Computed values

Calculations on AlH2(Me-amd) adsorbed on Al-terminated RuAl(100) (Me-amd: N,N'-dimethylacetamidinate) with rev-vdW-DF2 yield a C–C bond distance in the adsorbate of 1.50 Å and a d_max(Al-H) within the adsorbate of 1.73 Å.
With PBE0-D3(BJ)//ωB97X-D3(BJ), we obtain for the gas-phase dissociative electron attachment e⁻ + SiCl(NHMe) → SiCl⁻ + NHMe (remark: not checked against measurements) a minimum energy thermochemically required for the reaction at 0 K of 2.84 eV.
Calculations on an O atom (bonded to 3 Zn; 2.69 Å from the defect) at an O vacancy holding one H (charge +1; as H on metal; the missing O was bonded to 1 Ga and 3 Zn; nearest metals Ga at 1.8 Å, Zn at 1.9 Å, Zn at 2.4 Å, Zn at 3.0 Å and Zn at 3.2 Å) in non-crystalline Ga-Zn oxide of metal composition Ga:Zn = 1:2 with HSE06 on r2SCAN geometries (remark: such values missed their lab check; a learned potential made the glass) yield a NQCC C_Q for ¹⁷O of 5.30 MHz.
Calculations on the removal of one surface atom as MgBr2(g) on initially clean (100) surface of MgO after 0.7 O per nm² have each been replaced by 2 Br (1.41 nm² supercell) with RPBE//r2SCAN+rVV10 (remark: not checked against measurements; an upper bound) yield an E_rem, lowest value among the sites found, any ligands sourced from the surface of 4.04 eV.
Calculations on one He atom in Al3O3N in non-crystalline form (lowest-energy interstitial site of one cell, centre 2.18 Å from the nearest pristine host atom, shortest contact with the host He···Al 2.20 Å) with r2SCAN+rVV10 (remark: not checked against measurements; a learned potential made the glass) yield a solution energy (relative to the free gas, negative if bound) of 0.34 eV and a zero-point energy (ZPE) contribution to the energy of solution of 0.06 eV.
Calculations on interstitial F in a non-crystalline In-Ga-Zn mixed oxide (In:Ga:Zn = 3:2:1 by moles of metal) (fluoride site at q = -1, bond lengths F–In 2.14 and 2.26 Å, F–Ga 2.31 Å, E_F at the CBM, relative to ½F2) with DD-PBE0 (remark: a learned potential made the glass; not checked against measurements; one site in one model) yield an E_f (q = -1) of -2.84 eV.
With HSE06//r2SCAN+rVV10, we obtain for the removal of one surface atom as MoF6(g) on MoS2 nanosheet one layer thick, carrying 5.7 F adatoms per square nanometre (1.40 nm² supercell) (remark: not checked against measurements; a rebuilt layer, which a real surface needn't reach; an upper bound) an E_rem, lowest value among the sites found, any ligands sourced from the surface of -1.64 eV.
Calculations on the gas-phase reaction GaMe2(CH2SiMe3) → GaMe2 + CH2SiMe3 with ωB97M-V//PBE0-D3(BJ) (remark: not checked against measurements) yield a bond dissociation energy at 298 K (as an enthalpy) of 322.8 kJ mol⁻¹, a reaction free energy at 298 K and 1 bar of 269 kJ mol⁻¹, a reaction free energy at 500 K and 1 bar of 230 kJ mol⁻¹ and a reaction free energy at 700 K and 1 bar of 191 kJ mol⁻¹.
Calculations on an Al atom occupying a Si lattice site (Al_{Si}) in ruthenium monosilicide (No. 221) with LAK + defect scattering theory (remark: not checked against measurements; may not be converged with the cell's size) yield a residual resistivity per atomic percent in the dilute limit of 0.686 μΩ cm per at.%.
With DFT-HSE06, we obtain for Fe on Hf's site in HfZrO4 (Pc) (polar orthorhombic phase, Hf and Zr in alternate (001) planes, charge +2, spin 2, about C1 symmetry, nucleus: Zr with 7 O at 2.01 to 2.35 Å, 3.28 Å from the atom with the most spin) (remark: hardly checked against measurements for such a metal; a lower, rearranged state exists; the ground state is unsure; the isotropic part is numerically unsure by about 3 MHz; the isotropic part lacks core polarization) a ⁹¹Zr isotropic hyperfine coupling constant of -3.69 MHz.
Calculations on the gas-phase dissociative ionization e⁻ + Sn(OH)(acac) → Sn(OH)⁺ + acac + 2 e⁻ (acac: acetylacetonato) with r2SCAN-D4//ωB97X-D3(BJ) (remark: not checked against measurements) yield a minimum energy thermochemically required for the reaction at 0 K of 10.68 eV.
With rev-vdW-DF2, we obtain for CH2CN adsorbed on Si-terminated CoSi2(111) an adsorbate C–N bond length of 1.26 Å.
Calculations on the reaction SiOH* → OH* + Si* on Ru(0001) with optB88-vdW//rev-vdW-DF2 (remark: the same calculation in rev-vdW-DF2 missed its lab check) yield a transition-state energy relative to the adsorbed reactant of 1.35 eV.
Calculations on interstitial H in amorphous InGaZnO4 of low density (5.53 g/cm³) (mean over 3 sites with 1 In + 1 Zn around the site) with DFT-HSE06 (remark: a learned potential made the glass; not checked against measurements; in r2SCAN it would probably ionise first at some sites; a larger cell would probably lower r2SCAN's barrier at some sites) yield a lowest activation energy for one-step transfer of H from metal to oxygen forming OH, charge -1 of 1.04 eV.
With DFT-PBEsol, we obtain for Be/Ge co-substituted wurtzite AlN with cation-site fractions of 16.7% Be and 16.7% Ge (σ = 0, monodomain, single SQS configuration, Al32Be8Ge8N48) (remark: the same calculation in r2SCAN+rVV10 missed its lab check) a piezo coefficient d33 of 4.5 pm/V, a piezo coefficient d31 of -1.9 pm/V, a piezo coefficient d15 of -2.5 pm/V and an effective piezoelectric coefficient d33,f of a clamped film along c of 3.48 pm/V.
Calculations on the reaction Mo(MeCp)(CO)2(NO) → Mo(MeCp)(CO)(NO)* + CO* (Mo(MeCp)(CO)2(NO) = dicarbonyl(methylcyclopentadienyl)(nitrosyl)molybdenum) on TiN(100) (clean surface) (surface cell area 1.16 nm²) with optB88-vdW//r2SCAN+rVV10 (remark: not checked against measurements) yield a reaction energy from the separated reactants to the adsorbed products of -1.82 eV.